In$_4$AlPAs$_4$ (I$\bar{4}$m2), zinc atom occupying an indium lattice site (next to 2 As and 2 P), substituted fraction x = 1/12 / HSE06 / calculated maximum gap around the Fermi energy 0.933 eV / calculated energy gap between occupied and unoccupied states 0.000 eV
plumbic oxide (PbO$_2$), film with its surfaces parallel to the (110) planes, ≈9 Å thick, O → Se substitution at the outermost O sites / optB88-vdW / calculated minimum direct band gap 0.575 eV
corundum-type In2O3 (R-3c), (0001) surface, 4.9 Å film / HLE17 / IP 6.90 eV; vs observed: In2O3 (Ia-3): ionisation energy 8.15 eV
Pt$_2$AgGa (P4/mmm), silicon atom occupying a gallium lattice site, substituted fraction x = 1/8 / HSE06 / energy of substitution 0.11 eV
Cu3SbS4 (P-43m) / OFR2 (remark: doubtful: it includes the strain energy of another functional's geometry) / formation energy -0.29 eV/atom; vs observed: Cu3SbS4 (I-42m): formation enthalpy -200 kJ/mol (298 K, EMF)
CoTi$_2$Ge$_2$ (P4/mbm), (100) facet, 12.1 Å thick film / PBEsol / work function Φ 4.00 eV
Co$_4$GaSe$_8$ (F$\bar{4}$3m), (001) facet, 15.0 Å thick film / HSE06 / average DOS within approximately ±0.2 eV of the Fermi level 0.281 states/eV per atom
YGaO$_3$ (C2/c), sulfur atom occupying an oxygen lattice site (site 1 of 3), substituted fraction x = 1/24 / HSE06 / calculated maximum gap around the Fermi energy 4.495 eV / calculated energy gap between occupied and unoccupied states 4.495 eV
PdCu$_4$Zn$_5$, film with its surfaces parallel to the (110) planes, ≈8 Å thick, Zn → Al substitution at the outermost Zn sites / WC (remark: doubtful) / average DOS within approximately ±0.2 eV of the Fermi level 0.273 states/eV per atom
TiV$_5$Ag$_8$ (Amm2) / r2SCAN (remark: doubtful) / calculated band gap 0.00 eV
CaNi5In (C2/m) / r2SCAN / unit cell dimension a 8.366 Å / unit-cell parameter b 4.832 Å / c-axis lattice parameter 10.19 Å
TaNbSn (I4mm), neutral niobium monovacancy, 27-atom supercell / r2SCAN / mean outward NN displacement Δr around the defect -0.008 Å / maximum change in position of a host atom 0.078 Å
Cs$_2$PbF$_6$ (P$\bar{3}$m1), neutral cesium monovacancy, 27-atom supercell / r²SCAN+rVV10 / net magnetic moment of the simulation cell (spin only) 1 Bohr magnetons / largest on-site spin moment 0.102 Bohr magnetons
Zr10Ga3Bi3 (P-62m), neutral Bi-on-Zr antisite (next to 3 Bi, 2 Ga and 10 Zr), 32-atom cell / r2SCAN / mean outward NN displacement Δr around the defect 0.037 Å / maximum change in position of a host atom 0.193 Å
Zr3Ta2Ti3Si8 (Pm), neutral Ti vacancy (site 2 of 3), 32-atom cell, from the pure elements / r²SCAN+SOC (remark: doubtful: it includes the strain energy of another functional's geometry) / energy of formation 2.85 eV
Y$_3$RhPd$_2$In$_2$Sn (Cm), neutral rhodium-on-palladium antisite defect, 27-atom supercell / v2-sregTM / average DOS within approximately ±0.4 eV of the Fermi level 0.656 states/eV per atom
Pt$_2$PdSi$_4$ (R$\bar{3}$m), gold atom occupying a platinum lattice site, substituted fraction x = 1/8 / r²SCAN+SOC / average DOS within approximately ±0.4 eV of the Fermi level 0.286 states/eV per atom
α-PbO2-type titanium(IV) oxide, sodium atom occupying a titanium lattice site, substituted fraction x = 1/8 / r2SCAN / unit cell dimension a 4.578 Å / unit-cell parameter b 5.656 Å / c-axis lattice parameter 5.023 Å / ⟨d⟩ from the doped site to its 6 NNs 2.240 Å / relative change in volume per atom 6.032 %
CaIr$_4$Si$_2$ (P4$_2$/mnm) / PET-OMat-S (machine-learned potential) / shear modulus (VRH average) 73.30 GPa / Young's modulus E in the Hill approximation 195.3 GPa / elastic stiffness constant C$_{11}$ 257.5 GPa / elastic stiffness constant C$_{12}$ 174.5 GPa / elastic stiffness constant C$_{13}$ 140.6 GPa / elastic stiffness constant C$_{33}$ 317.8 GPa
VGa$_3$ (I4/mmm), (100) facet, 7.4 Å thick film / LDA (remark: doubtful: it includes the strain energy of another functional's geometry) / surface energy per unit area 1.81 J m⁻²
cubic boron monoarsenide (F$\bar{4}$3m), zinc atom occupying a boron lattice site, substituted fraction x = 1/16 / PET-OMat-S (machine-learned potential) / energy of substitution 1.08 eV
niobium hemicarbide (Nb$_2$C) (P$\bar{3}$m1), tungsten atom occupying a niobium lattice site, substituted fraction x = 1/18 / PBEsol / average DOS within approximately ±0.4 eV of the Fermi level 0.475 states/eV per atom
NbV$_3$As$_4$Te$_4$ (C2) / PBEsol / average DOS within approximately ±0.4 eV of the Fermi level 0.777 states/eV per atom / spin polarisation near the Fermi level 33.26 % / largest on-site spin moment 0.883 Bohr magnetons / mixing enthalpy with respect to Immm NbAsTe and Immm VAsTe 7.446 meV per atom
AuGa2 (I4/mmm), under -1% of biaxial strain in the (001) plane / PBEsol / average DOS within approximately ±0.4 eV of the Fermi level 0.287 states/eV per atom
Cu$_4$Hg$_2$Si$_2$Te$_5$S$_3$ (P1) / HSE06 / formation energy -0.31 eV/atom
Pb$_7$S$_2$Se$_2$Te$_3$ (C2/m), neutral lead-on-sulfur antisite defect, 42-atom supercell / HSE06 / calculated maximum gap around the Fermi energy 0.223 eV / calculated energy gap between occupied and unoccupied states 0.223 eV
Cs$_2$CrF$_6$ (Fm$\bar{3}$m), (110) facet, 9.4 Å thick film / r²SCAN+rVV10 / net magnetic moment μ 0.22 μB/atom
D022 niobium trialuminide, arsenic atom occupying a niobium lattice site, As doping level: 11.1% / r²SCAN+rVV10 / average DOS within approximately ±0.4 eV of the Fermi level 0.203 states/eV per atom
SrIn$_5$ (P6/mmm), (10$\bar{1}$0) facet, 13.4 Å thick film / HSE06 / average DOS within approximately ±0.2 eV of the Fermi level 0.566 states/eV per atom
LaPtInGa$_2$ (P4/nmm), (100) facet, 6.6 Å thick film / HISS+SOC (remark: doubtful: it includes the strain energy of another functional's geometry) / surface energy per unit area 1.14 J m⁻²
AgInSn (F-43m), (110) surface, 11.7 Å film / PBEsol / surface energy per unit area 0.64 J m⁻²
cubic perovskite potassium trifluorocuprate(II), neutral copper monovacancy, 40-atom supercell, elemental reference states / rev-vdW-DF2 (remark: doubtful: it includes the strain energy of another functional's geometry) / energy of formation 1.69 eV